DFT results

With r2SCAN, we obtain for La6TeS12 (R-3) (remark: without LO-TO splitting) a maximum zone-center phonon frequency (no LO-TO splitting) of 304 1/cm. Calculations on MgY2Al7 (P-4m2) with PET-OMat-S (machine-learned potential) (remark: without LO-TO splitting) yield a maximum zone-center phonon frequency (no LO-TO splitting) of 407 1/cm. Calculations on tetragonal PtRh2LuB (P4/mmm) with AM05 (remark: without LO-TO splitting) yield a maximum zone-center phonon frequency (no LO-TO splitting) of 619 1/cm. Calculations on HfTiSe4 (P2/m) with vdW-DF2 (remark: without LO-TO splitting) yield a maximum zone-center phonon frequency (no LO-TO splitting) of 234 1/cm. Calculations on orthorhombic NbTaAs2O10 (Amm2) with r2SCAN+D3(BJ) (remark: without LO-TO splitting) yield a maximum zone-center phonon frequency (no LO-TO splitting) of 1019 1/cm. Calculations on cubic InNiRuSc (F-43m) with LDA (remark: without LO-TO splitting) yield a maximum zone-center phonon frequency (no LO-TO splitting) of 241 1/cm. With LDA, we obtain for tetragonal Zr3Se2 (I4/mmm) (remark: without LO-TO splitting) a maximum zone-center phonon frequency (no LO-TO splitting) of 248 1/cm. Calculations on PbSi3CGe3 (Pmm2) (+2.4% biaxial strain in the (100) plane) with GFN1-xTB (tight binding) (remark: without LO-TO splitting) yield a maximum zone-center phonon frequency (no LO-TO splitting) of 702 1/cm. Calculations on orthorhombic NiRuTaW (Pmmm) with PBEsol (remark: without LO-TO splitting) yield a maximum zone-center phonon frequency (no LO-TO splitting) of 238 1/cm. Calculations on tetragonal InScAg2S4 (I-4) (+3.6% [001]/[100] shear strain) with r2SCAN (remark: without LO-TO splitting) yield a maximum zone-center phonon frequency (no LO-TO splitting) of 350 1/cm. With WC, we obtain for B2 MgAu ((001) in-plane biaxial strain of +0.75%) (remark: without LO-TO splitting) a maximum zone-center phonon frequency (no LO-TO splitting) of 215 1/cm. Calculations on Sr2Zn4InGaGe2 (Amm2) (on the lattice of Sr2Zn4AlGaGe2) with r2SCAN (remark: without LO-TO splitting) yield a maximum zone-center phonon frequency (no LO-TO splitting) of 244 1/cm. With r2SCAN, we obtain for tetragonal Bi4Au3CuAg4 (I-42m) (lattice parameters set to Ag4CuAu3Sb4 values) (remark: without LO-TO splitting) a maximum zone-center phonon frequency (no LO-TO splitting) of 152 1/cm. With PBEsol, we obtain for orthorhombic SnAlSc (Cmcm) (remark: without LO-TO splitting) a maximum zone-center phonon frequency (no LO-TO splitting) of 297 1/cm. Calculations on tetragonal MgBaGeSe4 (P4/nbm) with PBEsol (remark: without LO-TO splitting) yield a maximum zone-center phonon frequency (no LO-TO splitting) of 334 1/cm. Calculations on orthorhombic SnPb3S4 (Amm2) with LDA (remark: without LO-TO splitting) yield a maximum zone-center phonon frequency (no LO-TO splitting) of 247 1/cm. With PBEsol, we obtain for rhombohedral AlAgRu4Mo2 (R-3m) (-3.6% strain along the [0001] axis, no transverse cell relaxation) (remark: without LO-TO splitting) a maximum zone-center phonon frequency (no LO-TO splitting) of 413 1/cm. With PET-MAD-S 1.6 (machine-learned potential), we obtain for C54 Al2Ru (-3% biaxial (001) strain at constant perpendicular cell length) (remark: without LO-TO splitting) a maximum zone-center phonon frequency (no LO-TO splitting) of 497 1/cm. With PBEsol, we obtain for trigonal In4NAs2Sb (P3m1) (remark: without LO-TO splitting) a maximum zone-center phonon frequency (no LO-TO splitting) of 489 1/cm. With HSE06+D3(BJ), we obtain for monoclinic Lu2YF3Br6 (C2/m) (uniaxially strained by +0.5% along [001]) (remark: without LO-TO splitting) a maximum zone-center phonon frequency (no LO-TO splitting) of 522 1/cm. With LDA, we obtain for tetragonal ZnMg4O5 (I4/m) (remark: without LO-TO splitting) a maximum zone-center phonon frequency (no LO-TO splitting) of 535 1/cm. With SevenNet-0+D3(BJ) (machine-learned potential), we obtain for triclinic Bi3SbS4Br4 (P1) ((100) in-plane biaxial strain of -1.2%) (remark: without LO-TO splitting) a maximum zone-center phonon frequency (no LO-TO splitting) of 298 1/cm. With PBEsol, we obtain for tetragonal Ga2ZnAuBa (I-4m2) (remark: without LO-TO splitting) a maximum zone-center phonon frequency (no LO-TO splitting) of 169 1/cm. Calculations on half-Heusler SnPdHf (F-43m) with r2SCAN (remark: without LO-TO splitting) yield a maximum zone-center phonon frequency (no LO-TO splitting) of 191 1/cm.